DFT results

an adsorbed 1,5-COD layer on Rh(111) (1.01 nm² cell, cod: 1,5-cyclooctadiene) was studied in RPBE//rev-vdW-DF2 (remark: not checked against measurements; a forced packing, past saturation), where its average E_ads at 4.0 adsorbates/nm², negative for exothermic adsorption equals 1.22 eV.
A Ga atom (with a share of the trapped electrons; neighbours O at 1.87, 1.88 and 1.92 Å; nearest metal Ga at 2.57 Å; 1.5 Å from the defect) at an O vacancy (charge 0; the missing O was bonded to 2 Ga and 2 Zn; nearest metals Ga at 1.5 Å, Ga at 1.6 Å, Zn at 2.5 Å, Zn at 3.3 Å and Zn at 3.6 Å) in low-density amorphous InGaZnO4 (5.24 g/cm³) was studied in DFT-r2SCAN (remark: not checked against measurements; a learned potential made the glass; with the core hole its sign may differ), where its initial-state contribution to the Ga 1s binding energy shift from the average over Ga atoms in the defect-free film equals -0.05 eV and its initial-state contribution to the Ga 1s binding energy shift, referenced to the same atom with no defect present equals -0.04 eV.
Within PBEsol ΔSCF on r2SCAN+rVV10 geometries, a C atom (in C9H24HfN3; bonded to 2 H, N and C; one of 3 alike) of the adsorbed product of the step O-H* + Hf(NEtMe)4 → O-Hf(NEtMe)3* + HNEtMe on Ge(100)-(2×1), with one OH and one H on each dimer, and every OH on the same side of the row (coverage 0.78 per nm²) (remark: its lab check passed, but had no case like this; the product may have lower forms) is found to have a C 1s core ionization energy (relative to the vacuum level of the surface with no adsorbate, calibrated using one experimental peak) of 290.26 eV.
Within RPBE//rev-vdW-DF2, the reaction Ti(N(CH3)2)* → Ti* + N(CH3)2* on Si/Ti-terminated C54-TiSi2(131) (axes a < b < c) (remark: this method puts whole depositions too far uphill) is found to have a reaction energy with each species adsorbed separately of 0.52 eV.